Simulation summary

| formula | space group | method | density of electronic states g(E) within roughly 0.2 eV on either side of the Fermi level [states/eV per atom] |
|---|---|---|---|
| tetragonal AgCu2Pt | I-4m2, #119 | LDA (VWN) | 0.351 |